Simulation summary

the gas-phase dissociation Hf(NMe2)3 → Hf(NMe2)2 + NMe2 was studied in B2GP-PLYP-D3(BJ)//ωB97X-D3(BJ) (remark: not checked against measurements), where its bond dissociation energy (BDE) at 0 K equals 3.79 eV.

Within HSE, N-doped amorphous In-Zn-O (one N_O, In:Zn = 1:3) (at an O site originally bonded to Zn at 1.95 Å, Zn at 2.00 Å, Zn at 2.03 Å, In at 2.05 Å) (remark: a learned potential made the glass; not checked against measurements, and a related check on crystals missed; one site in one model) is found to have a reaction energy for filling the oxygen vacancy with ½N2 (charge state 0 → -1, Fermi level at the CBM, negative if favorable) of 0.79 eV and a reaction energy for filling the oxygen vacancy with ½N2 (charge state +2 → -1, Fermi level at the CBM, negative if favorable) of 0.35 eV.

an O vacancy near the interface of SiO2 on the polar faces of Al0.25Ga0.75N (1.0 Å into the amorphous SiO2 from interface 1, the metal face, (0001), of Al0.25Ga0.75N against SiO2, total charge +1, reaction: H in the O vacancy → the vacancy + H on a nearby anion) was studied in HISS (remark: one path at one site in one model; not checked against measurements), where its forward barrier height equals 2.12 eV, its reverse barrier equals 0.21 eV and its ΔE = E_final − E_initial equals 1.91 eV.

the gas-phase reaction CoI(CO)4 → Co(CO)4 + I was studied in CCSD(T)//PBE0-D3(BJ) (remark: a large T1 diagnostic), where its bond dissociation enthalpy (BDE) at 298 K equals 166.9 kJ mol⁻¹.

acetic acid adsorbed on 4H-SiC(0001), with one OH on each top Si atom (coverage 1.02 per nm², intact) was studied in r2SCAN+rVV10 (remark: an idealized termination), where its deformation energy of the surface equals 0.19 eV, its E(adsorbate in adsorbed geometry) − E(relaxed free adsorbate) equals 0.04 eV, its adsorbate-surface interaction energy E_int at the adsorbed geometry equals -0.88 eV and its nonlocal correlation contribution to the adsorption energy (dispersion) equals -0.19 eV.

Within r2SCAN+rVV10 on rescaled rev-vdW-DF2 geometries, Al in place of one Ta atom 1.3 Å below the Al-terminated Al3Ta(110) surface (remark: the same calculation in rev-vdW-DF2 missed its lab check on pure metals) is found to have a substitution energy E_sub (Al on the Ta site, elemental solid reference states) of 1.68 eV and an E_segr from a like site at 4.0 Å depth to this site (negative if exothermic) of -0.62 eV.

the reaction 4 AlH3(N(CH3)3)(g) + RuOF4(g) → Ru(s) + 4 AlF(g) + 4 N(CH3)3(g) + 5 H2(g) + H2O(g) was studied in ωB97M-V with measured sublimation enthalpies (remark: this method missed its lab check), where its enthalpy change of the reaction at 298 K equals -6.02 eV.

An O atom (bonded to 2 In and 1 Ga; 3.39 Å from the defect) at an O vacancy holding one H (charge -1; as H on metal; the missing O was bonded to 2 In and 1 Ga; nearest metals Ga at 1.7 Å, In at 2.6 Å, Ga at 3.2 Å, Zn at 3.3 Å and In at 3.5 Å) in amorphous InGaZnO4 of low density (4.75 g/cm³) was studied in r²SCAN (remark: such values missed their lab check; a learned potential made the glass; it may ionize in a larger cell; metals trap two of the electrons, and in HSE06 such forms are almost never as stable as charge +1; the sign means little, as η is near 1), where its ¹⁷O C_Q equals 5.14 MHz and its quadrupolar asymmetry equals 0.94.

Within r2SCAN ΔSCF, a substitutional gallium impurity at the aluminum site next to hydrogen at an interstitial site (Ga_Al–H_i) in alpha-alumina (R-3c) (charge +1, atom: Ga with 6 O at 1.86 to 2.28 Å, part of the defect) (remark: such values missed their lab check, which had only other elements) is found to have a Ga 2p core-level shift with respect to Ga_Al in the 0 charge state of 0.70 eV, an initial-state Ga 2p binding-energy shift with respect to the Ga_Al defect with charge 0 of 0.71 eV and a final-state contribution to the Ga 2p core-level shift relative to Ga on the Al site in charge state 0 of -0.01 eV.

an O vacancy with added F near the interface of SiO2 on the polar faces of 4H-SiC (0.9 Å into the amorphous SiO2 from interface 1, the Si face, (0001), of 4H-SiC against SiO2) was studied in r²SCAN (remark: one site in one model; the passivant doesn't stay bonded at the defect; the same calculation in HSE06 missed its lab check), where its (+1/-1) charge transition level above the VBM of 4H-SiC equals 2.32 eV and its (0/-1) charge transition level above the VBM of 4H-SiC equals 2.31 eV.

Within transition-state theory on optB88-vdW//r2SCAN+rVV10, isopropoxodimethylaluminium adsorbed on a full inhibitor layer of butanethiol (bound by BuSH → C4H9S* + ½ H2; 6.1 per nm²) on bare copper(111) (1.48 nm² cell) (remark: not checked against measurements; with estimated vibrations) is found to have a 150 °C rate constant for desorption as the intact molecule, as log10(k/s⁻¹) of 12.5.

[Au(NH3)(H2O)3]^3+ + NH3 <=> [Au(NH3)2(H2O)2]^3+ + H2O (aqueous) was studied in ωB97M-V/SMD//B3LYP-D4 with no outer waters (remark: this method missed its lab check; the method's mean absolute error on like measurements is 8.1 log units), where its base-10 logarithm of the binding constant K at 25 °C equals 20.1 and its standard Gibbs free energy change for the reaction at 25 °C equals -114.7 kJ mol⁻¹.

Within PBE0-D3(BJ), gaseous YI is found to have a coordination bond length Y-I, central atom to ligand of 2.771 Å, an IAO atomic charge at the Y center of 0.33 e and a Q_Bader of the central Y of 0.68 e.

a substrate-free Hf0.5Zr0.5O2 film with a thickness of 6 cation layers, cut parallel to the (001) plane of the polar Pca21 crystal (polar axis c, Hf and Zr in alternate planes, with 2 H2O taken up on each face per 26 Å² cell, faces named by its polarization as cut) was studied in HSE06 on r2SCAN+rVV10 geometries (remark: the same calculation in r2SCAN+rVV10 missed its lab check; the film left that phase as it relaxed, and what it became depends on the search; rough, as the bare film leaves this phase), where its ΔE per adsorbed H2O with respect to the clean film (negative when adsorption is favored) equals -1.273 eV.

Within a mean-field microkinetic model on RPBE//rev-vdW-DF2 (worse than guessing on published processes), thermal ALD of Mo3Si on Si-terminated Mo3Si(110) from Mo((CH3)3CN)2(N(CH3)2)2, then SiCl4, then H2 (doses: 10 Pa for 2 s then 100 Pa for 10 s then 100 Pa for 10 s, with 5 s purges) (remark: this model missed its lab check; growth from the precursor alone may be false; the model has no sink for the precursor's carbon, so any that stays limits growth; saturation is unsure, as dense layers rebuild the surface; no growth of Mo3Si; that may be false, as this functional puts deposition too far uphill) is found to have a net Mo GPC at 400 °C of 0.00 atoms/nm² and a net Si GPC at 400 °C of 0.00 atoms/nm².

Mo(HF)NF4* → MoNF4* + HF* on the Mo/N-terminated β-Mo2N(001) surface was studied in rev-vdW-DF2 (remark: this method missed its lab check), where its barrier height from the adsorbed reactant to the transition state equals 0.26 eV.